First-principles data

non-crystalline SiO2 with 4.1 surface OH groups per square nanometer, reaction [CH3O3S]* + MoO2Cl2 → Cl* + [CH3O3S]MoO2Cl at a full inhibitor layer of methanesulfonic acid (bound by MeSO3H + OH* → CH3SO3* + H2O; 3.4 per nm²), less one molecule per cell,, cell footprint 1.45 nm², gas pressure set to 10 Pa / transition-state theory on r2SCAN+rVV10 (remark: not checked against measurements; one patch of a glass that a learned potential made; the slab has a lower form; with estimated vibrations) / lg(A/s⁻¹) for the forward reaction of the adsorbed reactant, T = 400 °C 11.6 / log10 of the rate constant from the adsorbed state in s⁻¹ at 400 °C 0.9
clean ruthenium (0001) surface, reaction [C2H3O2]* + Ti(NMe2)4 → NMe2* + [C2H3O2]Ti(NMe2)3* (Ti(NMe2)4 = tetrakis(dimethylamido)titanium) at a full inhibitor layer of acetic acid (bound by AcOH → C2H3O2* + ½ H2; 7.6 per nm²), less one molecule per cell,, cell footprint 1.57 nm², gas pressure set to 10 Pa / transition-state theory on r2SCAN+rVV10 (remark: not checked against measurements; with estimated vibrations) / lg(A/s⁻¹) for the forward reaction of the adsorbed reactant, T = 250 °C 8.1 / log10 of the rate constant from the adsorbed state in s⁻¹ at 250 °C -10.0